Calculated properties

According to r2SCAN + SOC, positive charge carriers (holes) in n = 2 Ruddlesden–Popper Ti$_{2}$Sr$_{3}$O$_{7}$ has a 900 K Seebeck coefficient when doped to 1e+18 carriers per cubic centimeter of 854 uV/K, a 900 K Seebeck coefficient when doped to 1e+19 carriers per cubic centimeter of 656 uV/K, a 900 K Seebeck coefficient when doped to 1e+20 carriers per cubic centimeter of 459 uV/K and a 900 K Seebeck coefficient when doped to 1e+21 carriers per cubic centimeter of 268 uV/K. At the r2SCAN+rVV10 level, InHg$_{2}$AgTe$_{4}$ in No. 121 (temperature: 300 K) shows a median phonon MFP for thermal transport of 12 nm, a thermal-conductivity-weighted median phonon group velocity of 1.4 km s⁻¹ and a median relaxation time of heat-carrying phonons of 8.7 ps.